Simulation summary

With r2SCAN+rVV10//rev-vdW-DF2, we obtain for Ru(acac)2 adsorbed on Al-terminated RuAl(100) precovered with 13.6 O per nm² (1.61 nm² cell, acac: acetylacetonate) (remark: the same calculation in rev-vdW-DF2 missed its lab check on clean surfaces; the surface itself rearranges; the layer rearranges into a lower form than its reference; an adsorbed state may be short-lived; the layer has a lower arrangement that the search missed; the search may have missed a lower arrangement of the layer; may include a further rebuilding of the surface; the clean surface was searched harder than the layer) an adsorption energy difference from the bare surface (positive if weaker) of 3.51 eV.
With rev-vdW-DF2, we obtain for IrF6 adsorbed on Ir(111) precovered with 5.8 CO per nm² (1.03 nm² cell) (remark: this method missed its lab check on clean surfaces; it binds differently on the clean surface) an adsorption energy difference from the bare surface (positive if weaker) of 0.06 eV.
With optB88-vdW//rev-vdW-DF2, we obtain for CHOH adsorbed on Rh(111) precovered with 1.3 acac per nm² (1.57 nm² cell, acac: acetylacetonate) (remark: the same calculation in rev-vdW-DF2 missed its lab check on clean surfaces; the clean surface's cell may differ in width) an adsorption energy difference from the bare surface (positive if weaker) of -0.25 eV.
Calculations on AlI$_3$ on Al-precovered (17.1 nm⁻²), Al-terminated Al$_3$Ti(110) (simulation cell of 1.4 nm² in the surface plane) with rev-vdW-DF2 (remark: this method missed its lab check on clean surfaces; the surface itself rearranges; an adsorbed state may be short-lived; it may split as it lands) yield an adsorption energy difference from the bare surface (positive if weaker) of 0.90 eV.
Calculations on adsorbed SiHI$_2$ on tetragonal WSi$_2$(112) (Si termination, 6.4 Br/nm² preadsorbed) (simulation cell of 1.24 nm² in the surface plane) with r2SCAN+rVV10//rev-vdW-DF2 (remark: the same calculation in rev-vdW-DF2 missed its lab check on clean surfaces; the surface itself rearranges; the layer rearranges into a higher form than its reference, and a lower one may exist; an adsorbed state may be short-lived; the layer has a lower arrangement that the search missed) yield an adsorption energy difference from the bare surface (positive if weaker) of 1.25 eV.
Calculations on Cl-precovered Ru(0001) (5.9 Cl per nm²) with adsorbed SiH$_3$SiH$_2$ (simulation cell of 1.02 nm² in the surface plane) with r2SCAN+rVV10//rev-vdW-DF2 (remark: the same calculation in rev-vdW-DF2 missed its lab check on clean surfaces; an adsorbate has partly split; an adsorbed state may be short-lived) yield an adsorption energy difference from the bare surface (positive if weaker) of 2.05 eV.
With RPBE//rev-vdW-DF2, we obtain for AlH3(N(CH3)3) adsorbed on Mo(110) precovered with 2.3 acac per nm² (1.75 nm² cell, acac: acetylacetonate) (remark: the same calculation in rev-vdW-DF2 missed its lab check on clean surfaces; it may split as it lands; an adsorbed state may be short-lived; the layer has a lower arrangement that the search missed; the clean surface's cell may differ in width) an adsorption energy difference from the bare surface (positive if weaker) of 1.32 eV.
Calculations on SiH$_2$Cl$_2$* on Ni/Si-terminated NiSi(111) bearing 1.3 pre-adsorbed N,N′-diisopropylacetamidinate (iPr-amd) ligands per nm² (1.54 nm² cell, iPr-amd: N,N'-diisopropylacetamidinate) with rev-vdW-DF2 (remark: this method missed its lab check on clean surfaces; the clean surface's cell may differ in width) yield an adsorption energy difference from the bare surface (positive if weaker) of -0.13 eV.
With optB88-vdW//rev-vdW-DF2, we obtain for AlCl3 adsorption on Al-terminated θ-phase CuAl2(001) bearing 2.2 preadsorbed 1-dimethylamino-2-propoxide ligands per nm² (1.83 nm² cell, dmap: 1-dimethylamino-2-propoxide) (remark: the same calculation in rev-vdW-DF2 missed its lab check on clean surfaces; the surface itself rearranges; the layer rearranges into a higher form than its reference, and a lower one may exist; the clean surface's cell may differ in width) an adsorption energy difference from the bare surface (positive if weaker) of -0.26 eV.
Calculations on SiH$_3$N(CH$_3$)$_2$* on Si-terminated C54-TiSi$_2$(111) with 1.7 preadsorbed C$_6$H$_6$* per nm² (simulation cell of 1.82 nm² in the surface plane) with RPBE//rev-vdW-DF2 (remark: the same calculation in rev-vdW-DF2 missed its lab check on clean surfaces; an adsorbed state may be short-lived; the clean surface's cell may differ in width) yield an adsorption energy difference from the bare surface (positive if weaker) of -0.01 eV.
With r2SCAN+rVV10//rev-vdW-DF2, we obtain for atomic Al adsorbed on Al/Sc-terminated Al3Sc(111) precovered with 15.3 Al per nm² (simulation cell of 2.03 nm² in the surface plane) (remark: the same calculation in rev-vdW-DF2 missed its lab check on clean surfaces; an adsorbed state may be short-lived; the clean surface's cell may differ in width) an adsorption energy difference from the bare surface (positive if weaker) of 0.47 eV.
Calculations on SiCl4 adsorbed on Si-terminated tetragonal MoSi2(112) precovered with 3.6 (Cp) per nm² (1.65 nm² cell) with rev-vdW-DF2 (remark: this method missed its lab check on clean surfaces; the search may have missed a lower arrangement of the layer; the clean surface's cell may differ in width) yield an adsorption energy difference from the bare surface (positive if weaker) of 0.04 eV.